Simulation summary

With PBEsol, we obtain for layered hexagonal (held flat) Al0.67Sc0.33N with compensating vacancies on 2.08% of the cation sites and compensating vacancies on 2.08% of the N sites (stress-free, one quasi-random Al31Sc16N47 cell) an a-axis length of 3.437 Å and a c-axis lattice constant of 4.282 Å.

With r2SCAN, we obtain for NaCl-type Al0.67Sc0.33N with 2.08% Mg and 2.08% Ti substitution on the cation sublattice (zero stress, one Al30Sc16TiMgN48 special quasirandom structure (SQS)) (remark: not checked against measurements) an a-axis length of 4.228 Å.

Experimentally, SiC (F-43m) has a = 4.36 Å (3C, 300 K). With r2SCAN, we obtain for silicon carbide (SiC) in No. 216 a unit cell dimension a of 4.355 Å.

With r2SCAN+rVV10, we obtain for zb-GaN:Dy with Dy on 25% of cation sites (zero stress, one Ga36Dy12N48 special quasirandom structure (SQS)) (remark: not checked against measurements) an a-axis length of 4.676 Å.

With r2SCAN+rVV10, we obtain for the 180° polarization domain wall on (11-20) in wurtzite-structure Al0.833Mg0.083Ti0.083N ((11-20) armchair IDB, one 240-site random-alloy cell) a unit-cell edge a of a single domain of 3.144 Å and a c_single-domain of 4.990 Å.

Calculations on wurtzite AlN with carbon and oxygen impurities occupying 2.08% and 2.08% of the anion sublattice, respectively (σ = 0, Al48CN46O supercell) with LDA (remark: not checked against measurements) yield an a-axis length of 3.094 Å and a c-axis lattice constant of 4.946 Å.

Calculations on rock salt GaN with Sc on 16.7% of the cation sites (stress-free, one quasi-random Ga40Sc8N48 cell) with PBEsol yield an a-axis length of 4.269 Å.

With LDA, we obtain for wurtzite AlN with Zn on 16.7% of the cation sites and Zr on 16.7% of the cation sites ((0001) film at +3% biaxial strain, one quasi-random Al32Zn8Zr8N48 cell) (remark: not checked against measurements) an a-axis length of 3.296 Å and a c-axis lattice constant of 4.844 Å.

With LDA, we obtain for polar orthorhombic ZrO2 (space group 29) with cation-site Bi at 6.25% and compensating O vacancies on 1.56% of the O sublattice (zero stress, one Zr30Bi2O63 special quasirandom structure (SQS)) (remark: not checked against measurements) an a-axis length of 5.243 Å, a b-axis length of 5.032 Å and a c-axis lattice constant of 5.064 Å.

Calculations on anatase TiO2 with 1 Sn for Ti in 8 formula units ((001) film at -2% biaxial strain, space group P-42m, the ideal anatase cell's axes a ≤ b) with LDA (remark: not checked against measurements; its symmetry isn't settled) yield a unit-cell dimension a of 3.683 Å, a cell length b of 3.683 Å, a c lattice parameter of 9.975 Å and a V/f.u. of 33.83 Å^3.

Calculations on ZnO (wurtzite), Be content 8.33% of cation sites ((0001) film, -1% biaxial strain, one Zn44Be4O48 SQS) with r2SCAN (remark: not checked against measurements) yield an a-axis length of 3.156 Å and a c-axis lattice constant of 5.186 Å.

With PBEsol, we obtain for rutile TiO2 with 1 Mg for Ti and 1 O vacancy in 8 formula units (lowest arrangement found, (110) film clamped to the lattice of MoO2, space group P1, the ideal rutile cell's axes a ≤ b) (remark: not checked against measurements; for one orientation of the dopants) a unit-cell dimension a of 4.787 Å, a cell length b of 4.799 Å, a c lattice parameter of 2.774 Å, a V/f.u. of 31.86 Å^3 and a maximum deviation of the cell angles from 90° of 0.4 degrees.

With r2SCAN+rVV10, we obtain for Hf0.5Zr0.5O2 (Pca2₁) ((111) film, 0% biaxial strain, one Hf16Zr16O64 SQS) (remark: not checked against measurements) an a-axis length of 5.249 Å, a b-axis length of 5.041 Å and a c-axis lattice constant of 5.063 Å.

Calculations on perovskite-type SrHfO3 with 1 Hf atom and 2 O atoms removed from a cell of 8 formula units (most stable configuration found, fully relaxed, P1 symmetry, pseudocubic a ≤ b ≤ c) with r2SCAN+rVV10 (remark: not checked against measurements) yield a unit-cell dimension a of 4.047 Å, a cell length b of 4.052 Å, a c lattice parameter of 4.120 Å, a V/f.u. of 67.54 Å^3, an average cation–anion–cation bond angle between linked octahedra of 157.9 degrees and a maximum deviation of the cell angles from 90° of 1.2 degrees.

With LDA, we obtain for a rutile TiO2 supercell (8 formula units) with 1 Sc and 1 Sb substituting for Ti atoms (zero-stress geometry in C2/m, lowest-energy atomic arrangement found, directions of the perfect rutile cell, taking a ≤ b) (remark: not checked against measurements) a unit-cell dimension a of 4.590 Å, a cell length b of 4.590 Å, a c lattice parameter of 2.984 Å and a V/f.u. of 31.43 Å^3.

With PBEsol, we obtain for NaCl-type GaN with 6.25% Zn and 2.08% Mo substitution on the cation sublattice (zero stress, one Ga44Zn3MoN48 special quasirandom structure (SQS)) (remark: not checked against measurements) an a-axis length of 4.234 Å.

Experiment gives MoP (P-6m2) a = 3.23 Å (hP2). With r2SCAN, we obtain for MoP in P-6m2 a unit cell dimension a of 3.2352 Å and a c lattice constant of 3.1813 Å.

As measured, MoSi2 (tetragonal, I4/mmm) at ambient pressure has a = 3.206, c = 7.877 Å. With RPBE, we obtain for molybdenum disilicide (MoSi2) in No. 139 (C11b crystal structure, hydrostatic pressure held at 4 GPa) a unit cell dimension a of 3.207 Å and a c lattice constant of 7.855 Å.

With LDA, we obtain for rock salt GaN with Ca on 25% of the cation sites and Ti on 25% of the cation sites (stress-free, one quasi-random Ga24Ca12Ti12N48 cell) (remark: not checked against measurements) an a-axis length of 4.400 Å.

With r2SCAN+rVV10, we obtain for cubic zinc-blende GaN with 25% of the cations substituted by Zn and 25% by Ti (zero stress, one Ga24Zn12Ti12N48 special quasirandom structure (SQS)) (remark: not checked against measurements) an a-axis length of 4.535 Å.

Calculations on layered hexagonal (held flat) AlN with Li on 4.17% of the cation sites and Ti on 8.33% of the cation sites (stress-free, one quasi-random Al42Ti4Li2N48 cell) with r2SCAN (remark: not checked against measurements) yield an a-axis length of 3.317 Å and a c-axis lattice constant of 4.146 Å.

Calculations on AlN (wurtzite), Ca content 4.17% and Zr content 4.17% of cation sites (zero stress, one Al44Ca2Zr2N48 special quasirandom structure (SQS)) with HSE06 (remark: not checked against measurements) yield an a-axis length of 3.157 Å and a c-axis lattice constant of 5.002 Å.

With r2SCAN+rVV10, we obtain for rock salt AlN with Mg on 16.7% of the cation sites and Hf on 16.7% of the cation sites (stress-free, one quasi-random Al32Mg8Hf8N48 cell) (remark: not checked against measurements) an a-axis length of 4.195 Å.

With HSE06, we obtain for polar Pca2₁ HfO2 with cation-site fractions of 3.12% Si and 3.12% Sn (zero stress, one Hf30SiSnO64 special quasirandom structure (SQS)) (remark: not checked against measurements) an a-axis length of 5.280 Å, a b-axis length of 5.017 Å and a c-axis lattice constant of 5.052 Å.